DFT results

compound & symmetry & case & theory & remark & result \\
\hline
non-crystalline In–Ga–Zn oxide with [In]:[Ga]:[Zn] = 1:2:1 & - & O atom (neighbours Ga at 1.86 Å (which has 4 O), Ga at 1.92 Å (4 O), Zn at 2.15 Å (4 O), In at 2.39 Å (5 O); 3.26 Å from the defect) at an O vacancy (charge +1; the missing O was bonded to 1 In, 1 Ga and 1 Zn; nearest metals Ga at 1.9 Å, Zn at 2.0 Å, In at 2.6 Å, In at 3.1 Å and Ga at 3.4 Å) & LAK on r2SCAN geometries & not checked against measurements; a learned potential made the glass; this form is never the stable one in HSE06 & isotropic ¹⁷O hyperfine coupling -67.0 MHz; principal ¹⁷O hyperfine value (smallest in size) -58.0 MHz; principal ¹⁷O hyperfine value (middle in size) -58.3 MHz; principal ¹⁷O hyperfine value (largest in size) -84.7 MHz \\
OH-terminated α-cristobalite SiO2(101), 4.9 single SiOH/nm² & - & reaction O-SiMe3* + NH2 → O-SiMe2(CH2)* + NH3 (hydrogen abstraction by a radical; following O-H* + SiMe3(NMe2) → O-SiMe3* + HNMe2; the grafted Si is bonded to one O of the surface), lateral cell area of 1.63 nm² & ωB97M-V//r2SCAN+rVV10 & not checked against measurements; depends on whether the radical takes a hydrogen bond & activation barrier (from the adsorbed state) 0.82 eV; transition-state energy (relative to the separated reactants) 0.40 eV; reverse barrier (from the adsorbed products) 0.87 eV \\
Si(100)-(2×1), with one H on each dimer atom & - & reaction Si-H* + butanal → Si-(butanal·H)*, 1.18 nm² cell & rev-vdW-DF2//r2SCAN+rVV10 & r2SCAN+rVV10 missed its lab check on barriers & activation barrier (from the adsorbed state) 1.07 eV; transition-state energy (relative to the separated reactants) 0.73 eV \\
4H-SiC & - & F interstitial neighboring an Al dopant on a Si site, 4H polytype, charge 0, Cs symmetry, local vibrational mode: the 3rd highest of 4, mostly of atoms other than the defect's F and Al, in a phonon gap & PBEsol at r2SCAN's lattice & its lab check passed, but had no case like this & harmonic wavenumber 694 cm-1 \\
dissociative electron attachment to gas-phase AlBr producing Al⁻ and Br & - & - & CCSD(T)//ωB97X-D3(BJ) & not checked against measurements & thermochemical threshold energy at 0 K 4.03 eV \\
loss of one H atom from adsorbed W(CH3)6 to the surface, forming W(CH2)(CH3)5* and H*, on Si-terminated WSi2(112) in the tetragonal phase & - & - & rev-vdW-DF2 & this method puts whole depositions too far uphill & reaction energy (each species adsorbed separately) -1.09 eV \\
formation of the GaHCl⁺/F⁻ ion pair in electron collisions with free GaHFCl molecules & - & - & PBE0-D3(BJ)//ωB97X-D3(BJ) & not checked against measurements & thermochemical threshold energy at 0 K 9.62 eV \\
gaseous SnH2(NMe2)2 & - & name: bis(dimethylamido)dihydridotin & B2GP-PLYP-D3(BJ)//ωB97X-D3(BJ) & not checked against measurements; the ion is at best metastable & adiabatic electron affinity -0.06 eV; anion vertical detachment energy 1.24 eV \\
LuZn2 & Imma, #74 & r2SCAN-optimized geometry with lattice parameters a < b < c & LAK & - & product ρλ of resistivity and mean free path (constant mean free path, along a) 12.0 ×10⁻¹⁶ Ω m²; product ρλ of resistivity and mean free path (constant mean free path, along b) 13.6 ×10⁻¹⁶ Ω m²; product ρλ of resistivity and mean free path (constant mean free path, along c) 17.9 ×10⁻¹⁶ Ω m²; product ρλ of resistivity and mean free path (constant mean free path, from the conductivity's mean over directions) 14.1 ×10⁻¹⁶ Ω m² \\
Pd substitutional at the Pt site of freestanding single-layer 1T-PtSe2 & - & - & r2SCAN+rVV10 & a lower bound, as the guest's own compounds aren't counted; not checked against measurements & formation energy when neutral (Pt-rich, with Pd from fcc Pd) 0.47 eV; formation energy when neutral (Se-rich, with Pd from fcc Pd) -0.59 eV \\
C2/m-CuAl(010)/Cl (7.4 nm⁻²)/C2/m-CuAl(010) stack & - & layers listed bottom to top, close-packed directions aligned & PBEsol + Landauer transport & the same calculation in r2SCAN missed its lab check on sharp joins of pure metals; an idealized interface; a lower structure may exist & specific resistance 18.7 fΩ m²; mean electron reflection probability 92.2 %; Landauer conductance per area 0.04945 ×10¹⁵ S/m² \\
the reaction CH3C(O)CC(CH2)O* → CH3C(O)CC(CH)O* + H* on Ir(211) & - & - & r2SCAN+rVV10//rev-vdW-DF2 & the same calculation in rev-vdW-DF2 missed its lab check & activation barrier from the adsorbed reactant 0.54 eV \\
gas-phase reaction MoOF4 + Si(NH2)4 → Mo(OSi(NH2)3)(NH2)F4 & - & second reactant: a molecular model of an amino group; surface modeled: silicon nitride & PW6B95-D3(BJ)//ωB97X-D3(BJ) & not checked against measurements & reaction enthalpy at 298 K -42.2 kJ/mol \\
amorphous form of InGaZnO4 & - & O atom (neighbours Ga at 1.86 Å (which has 4 O), Zn at 2.02 Å (4 O), In at 2.19 Å (5 O), In at 2.26 Å (6 O); 2.57 Å from the defect) at an O vacancy (charge 0; the missing O was bonded to 2 In, 1 Ga and 1 Zn; nearest metals In at 2.1 Å, Zn at 2.2 Å, In at 2.3 Å, Ga at 2.4 Å and Zn at 3.3 Å) & LAK ΔSCF on r2SCAN geometries & not checked against measurements; a learned potential made the glass & core-level O 1s binding-energy shift (relative to its element's mean in the defect-free film) 1.00 eV \\
SiCl4 adsorbed on GaN(0001), with OH on three in four of the top Ga atoms and H2O on the rest & - & coverage 0.95 per nm², reacted: split into SiOCl3 (with O from the surface, unbound) and Cl (on Ga), 1 Si-Cl bond opened & RPBE-D3//r2SCAN+rVV10 & not checked against measurements; the slab has an unscreened polarization field; the surface is metastable, as it has a lower form; other products may be lower & reactive adsorption energy from the gas (negative if exothermic) -1.44 eV \\
O vacancy near the interface of Hf0.5Zr0.5O2 on SiO2 on Si(001) & - & 0.9 Å into the amorphous Hf0.5Zr0.5O2 from interface 3, the second interface of SiO2 with Hf0.5Zr0.5O2, at a site bonded to 1 Si + 2 Zr & HSE06 & one site in one model; this method missed its lab check & isotropic Si-29 hyperfine coupling of the atom with the most spin (charge state +1) -930.0 MHz \\
Si on Mo's site in a stack of monoclinic HfO2(010) between Mo(110) electrodes with 5.6 more O per nm² & - & electrode plane in contact with the oxide, interface 1, first shell of 9 Mo + 2 O, defect coverage 9.4×10¹³ cm⁻² & LAK & one site in one model; includes another atom's leaving its site; another form of the defect shifts it differently; includes a wider rearrangement of the stack; only its sign was checked against measurements & shift of the electron barrier (positive if the effective work function rises) 0.01 eV \\
AlSb & F-43m & interstitial Ni, with the pure elements as reservoirs & rev-vdW-DF2 with HSE06 band edges & a lower state may be missing; not checked against measurements & formation energy with Fermi level in mid gap 1.08 eV; most stable charge with Fermi level in mid gap 0.00 e \\
TiO2:Mg (α-PbO2 structure, 1 Mg_Ti and 1 V_O in the 8-f.u. cell) & - & most stable of the configurations tested, unstressed, P1 space group & r2SCAN+rVV10 & not checked against measurements; the α-PbO2-type cell's phonons weren't tested & mean bond length of Ti 1.920 Å; effective coordination number of Ti 5.2; mean bond length of Mg 1.997 Å; effective coordination number of Mg 4.8 \\
BaTiO3 & P4mm & tetragonal perovskite structure, in tension along [110], other stresses relaxed & PBEsol & not checked against measurements; in r2SCAN the structure is unstable, or nearly so, even before it's strained; another distortion may set in much earlier; earlier instabilities weren't tested & engineering tensile strain at the peak stress 42.5 % \\
NH3* on Rh(211) & - & - & RPBE//rev-vdW-DF2 & the same calculation in rev-vdW-DF2 missed its lab check on binding energies & harmonic free energy of adsorption at 10 Pa (200 °C) 0.37 eV; harmonic free energy of adsorption at 10 Pa (300 °C) 0.58 eV; harmonic free energy of adsorption at 10 Pa (400 °C) 0.78 eV \\
clean Ru(0001) surface & - & reaction SiH2(NEt2)2 → SiH(NEt2)2* + H* (SiH2(NEt2)2 = bis(diethylamino)silane) at a full inhibitor layer of (dimethylamino)trimethylsilane (bound by SiMe3(NMe2) → SiC5H14N* + ½ H2; 1.9 per nm²), slab cell with a surface area of 1.57 nm² & optB88-vdW//r2SCAN+rVV10 & not checked against measurements; the inhibitors move aside, over an unknown barrier; the top may be a constrained point on the way into the layer & transition-state energy (relative to the separated reactants) -0.30 eV \\
rutile SnO2 & P42/mnm & N on O's site, charge 0, spin 1/2, about C2v symmetry, nucleus: Sn with 5 O at 2.03 to 2.07 Å and 1 N at 2.10 Å, 2.1 Å from the atom with the most spin & r2SCAN on HSE06 geometries & - & net spin on the atom (in its Voronoi cell) -0.005 electrons \\
clean Mo(110) surface & - & reaction BuPO3H2 → C4H10O3P* + H* (by C-H scission; BuPO3H2 = butylphosphonic acid), slab cell with a surface area of 1.12 nm² & rev-vdW-DF2//r2SCAN+rVV10 & r2SCAN+rVV10 missed its lab check on barriers & activation barrier (from the adsorbed state) 0.73 eV; transition-state energy (relative to the separated reactants) -1.02 eV \\
[Cu(C7H6N2)(OH)] in aqueous solution & - & linear, singlet, ligand bound by 1 ring N, protonated at ring N; ligand, in any protonation state: benzimidazole & ωB97M-V/SMD//B3LYP-D4 with no outer waters & - & HOMO energy -8.828 eV; LUMO energy (may be a diffuse state) 0.860 eV; continuum solvation energy -102.0 kJ/mol; dipole moment 13.58 D \\
CH3CHCHC(CH3)O* → CH3CCHC(CH3)O* + H* on Co/Si-terminated CoSi(100) & - & - & RPBE//rev-vdW-DF2 & not checked against measurements & reaction energy (each species adsorbed separately) 0.85 eV \\
gaseous ZnEt2(OH2) & - & name: aquadiethylzinc & PBE0-D3(BJ)//ωB97X-D3(BJ) & not checked against measurements; the ion is at best metastable & anion vertical detachment energy (the anion is in loosely held pieces) 0.68 eV \\
Os & P63/mmc, #194 & substrate-free layer, 0.22 nm thick, parallel to the (0001) plane, 1-atomic-layer slab, [1-100] transport direction, 300 K & PBEsol on rescaled r2SCAN geometries & not checked against measurements; the relaxation wasn't fully converged; functionals differ widely on its moments & ballistic conductance per width (Fermi level shifted by -0.2 eV) 10.6 G₀/nm; ballistic conductance per width (Fermi level shifted by -0.1 eV) 10.8 G₀/nm; ballistic conductance per width (Fermi level shifted by +0.1 eV) 11.2 G₀/nm; ballistic conductance per width (Fermi level shifted by +0.2 eV) 11.3 G₀/nm \\
MoSi2 & I4/mmm, #139 & C11b structure, under hydrostatic tensile stress & r2SCAN & - & distance between the Si-Si neighbours that the load stretches most (at 0% mean linear strain) 2.628 Å; distance between the Si-Si neighbours that the load stretches most (at 0.8% mean linear strain) 2.652 Å; distance between the Si-Si neighbours that the load stretches most (at 2% mean linear strain) 2.690 Å; distance between the Si-Si neighbours that the load stretches most (at 4% mean linear strain) 2.754 Å; distance between the Si-Si neighbours that the load stretches most (at 6% mean linear strain) 2.820 Å; distance between the Si-Si neighbours that the load stretches most (at 8% mean linear strain) 2.889 Å \\
Si-O scission by HOAc (aqueous, SiO2 modeled as the cluster Si(OH)3-OSi(OH)3) & - & 3 additional explicit H₂O, etchant at 1 mol L⁻¹, associative reaction path & PBE0-D3(BJ)/SMD//B3LYP-D4 & this method missed its lab check & Gibbs energy of the reactant complex relative to the separated reactants (25 °C) -0.5 kJ/mol; Gibbs energy of the first transition state relative to the separated reactants (Si-O forms, 25 °C) 59.0 kJ/mol; Gibbs energy of the first intermediate relative to the separated reactants (adduct, 25 °C) 53.0 kJ/mol; Gibbs energy of the second transition state relative to the separated reactants (H transfer, 25 °C) 66.9 kJ/mol; Gibbs energy of the second intermediate relative to the separated reactants (adduct, 25 °C) 67.6 kJ/mol; Gibbs energy of the third transition state relative to the separated reactants (Si-O breaks, 25 °C) 72.6 kJ/mol \\
bare W(110) versus hydroxylated monoclinic ZrO2(-111), with 4.5 bridging OH per nm² & - & initial uptake of tetrakis(dimethylamido)hafnium after the inhibitor 3-hexyne (100 Pa; a layer with a one-molecule gap in each cell wherever it stays), precursor at 10 Pa & transition-state theory on optB88-vdW//r2SCAN+rVV10 (no better than guessing on published processes) & r2SCAN+rVV10 missed its lab check on sticking probabilities; first steps on ideal surfaces, not a film's selectivity; this approach missed its lab check on selectivity; uptake on W(110) is rough; uptake on ZrO2 is rough & log10 of the uptake rate on W(110) over that on ZrO2 (150 °C) -7.8; log10 of the uptake rate on W(110) over that on ZrO2 (250 °C) -8.4; log10 of the uptake rate on W(110) over that on ZrO2 (350 °C) -8.7 \\
zinc-blende GaP & F-43m & Mo on Ga's site, with the pure elements as reservoirs & rev-vdW-DF2 with HSE06 band edges & not checked against measurements & formation energy with Fermi level in mid gap 2.44 eV; most stable charge with Fermi level in mid gap 0.00 e \\